Simulation summary

- [Au(C2H3N3)2]⁺(aq), linear, singlet, ligand bound by 2 ring N, protonated at ring N ×2; ligand, in any protonation state: 1,2,4-triazole: B3LYP-D4/C-PCM with 12 explicit outer waters mean length of the bonds between Au and the ligand's endocyclic N 2.030 Å, number of H-bonds donated to outer-shell waters 2, nHB accepted from outer-shell waters 2